We ran DFT (r2SCAN) on rhombohedral Rb2LiHg3F12 (R-3, rhombohedral) and found that its electron mass (in the ab plane) is 23 m_e and its electron mass (along c) is 15 m_e.